First-principles data

Calculations on In2Cr2TiS6 (space group C2/m, no. 12) with r2SCAN shifted to the HSE06 gap yield a calculated onset above band gap of 0.28 eV, an onset of direct absorption at 10 per μm of 1.70 eV, a direct absorption at 589 nm of 31 per μm and an efficiency of an ideal solar cell 0.5 μm thick by direct absorption of 21.4 %.
Calculations on Ba2SrGe2 (space group C2/c, no. 15) with r2SCAN yield an interband ε2 (0.5 eV) of 8.0, an interband ε2 (0.75 eV) of 10, an interband ε2 (1 eV) of 9.7, an interband ε2 (1.25 eV) of 10, an interband ε2 (1.5 eV) of 9.3 and an interband ε2 (2 eV) of 12.
Calculations on BaBi2Nb2O9 (space group Cmc21) with r2SCAN shifted to the HSE06 gap yield a refractive index at 589 nm (along a) of 2.32, a refractive index at 589 nm (along b) of 2.31 and a refractive index at 589 nm (along c) of 2.31.
With r2SCAN, we obtain for Rh8Zn (space group I4/mmm) a field gradient Vzz (Zn) of 0.14 ×10²¹ V/m², a field gradient's asymmetry (Zn) of 0.00, a quadrupole coupling size (Zn) of 0.416 MHz and a highest NQR line (Zn) of 0.125 MHz.
With r2SCAN, we obtain for Cu3GeO4 (space group Pmn21, no. 31) a calculated band gap of 0.0 eV.
With r2SCAN+rVV10, we obtain for C10H17N7O2 (space group P-1) an electrons per atom (filled shells, N 2p) of 3.0 and a band centre from the valence band top (filled shells, N 2p) of -4.99 eV.
Calculations on RbInBr2 (space group Pmmn) with r2SCAN+rVV10 yield a volume of 38 Å³ per atom.
With r2SCAN, we obtain for Sr2Ca6Mg (space group P-6m2, no. 187) a field gradient Vzz (Mg) of -0.73 ×10²¹ V/m², a field gradient's asymmetry (Mg) of 0.00, a quadrupole coupling size (Mg) of 3.50 MHz and a highest NQR line (Mg) of 1.05 MHz.
Calculations on Rb2SnTe2Se (space group P-1, no. 2) with r2SCAN+rVV10 yield an electrons per atom (filled shells, Rb 4p) of 6.0, a band centre from the valence band top (filled shells, Rb 4p) of -10.61 eV, an electrons per atom (filled shells, Sn 5s) of 1.3, a band centre from the valence band top (filled shells, Sn 5s) of -7.50 eV, an electrons per atom (filled shells, Sn 5p) of 2.2 and an electrons per atom (filled shells, Te 5s) of 1.8.
Calculations on Ba2Al2Bi3 (space group C2/m, no. 12) with r2SCAN+rVV10 yield a volume of 35 Å³ per atom.
Calculations on Zr12AgZn3 (space group P4/mmm) with r2SCAN yield an interband ε2 (3 eV) of 12 and an interband ε2 (5 eV) of 5.8.
Calculations on ZnAl5 (space group P4/mmm) with r2SCAN yield a width of hyperbolic range of 0.00 eV and a mean interband ε2 from 800 to 2500 nm of 51.
With r2SCAN, we obtain for Ti2Mn4Al3 (space group P-3m1, no. 164) a volume of 14 Å³ per atom.
With r2SCAN, we obtain for Sc2Cu2Ga (space group Immm) a reflectance (450 nm) of 42 %, a reflectance (550 nm) of 53 %, a reflectance (633 nm) of 62 % and a reflectance (650 nm) of 63 %.
Calculations on MgVRu2 (space group P4/mmm) with r2SCAN yield an electrons per atom (filled shells, V 3d) of 3.7, a band centre from the Fermi level (filled shells, V 3d) of -2.50 eV, an electrons per atom (filled shells, Ru 4d) of 7.6 and a band centre from the Fermi level (filled shells, Ru 4d) of -2.29 eV.
Calculations on Gd2Zn17 (space group R-3m) with r2SCAN yield a mean Bader basin volume (Gd) of 18.4 Å³ and a mean Bader basin volume (Zn) of 15.2 Å³.
With r2SCAN shifted to the HSE06 gap, we obtain for LiCdBO3 (space group P-6) a refractive index at long wavelengths of 1.74, an electronic permittivity of 3.02, a refractive index at 589 nm of 1.76, a birefringence at long wavelengths of 0.055, a birefringence at 589 nm of 0.061 and a Abbe number of 46.
Calculations on Ac2SeF4 (space group R-3m, no. 166) with r2SCAN yield an energy above hull of 0.0 meV/atom, a cohesive energy of 5.97 eV/atom, a density of 7.81 g/cm³ and a formation energy with spin-orbit coupling of -4.096 eV/atom.
With r2SCAN, we obtain for HfTi3In4 (space group Pmma, no. 51) a formation energy of -0.2 eV per atom.
With HSE06, we obtain for SrP (space group P-62m) a calculated band gap of 1.1 eV.
Calculations on Hf3Ti3CoAs2 (space group P-62m, no. 189) with r2SCAN yield an electrons per atom (filled shells, Hf 5d) of 3.2, a band centre from the Fermi level (filled shells, Hf 5d) of -2.21 eV, an electrons per atom (filled shells, Ti 3d) of 2.9, a band centre from the Fermi level (filled shells, Ti 3d) of -1.51 eV, an electrons per atom (filled shells, Co 3d) of 7.8 and a band centre from the Fermi level (filled shells, Co 3d) of -2.17 eV.
With r2SCAN+rVV10, we obtain for Zn4TeSe3 (space group P-43m) a mean Bader basin volume (Zn) of 15.1 Å³, a mean Bader basin volume (Te) of 37.2 Å³ and a mean Bader basin volume (Se) of 31.0 Å³.
Calculations on Fe5Ge (space group Cmmm) with r2SCAN yield a density of 8.05 g/cm³.
Calculations on La3IrBr3 (space group I4132, no. 214) with r2SCAN+rVV10 yield a quadrupole coupling size (Br) of 29.1 MHz and a highest NQR line (Br) of 14.8 MHz.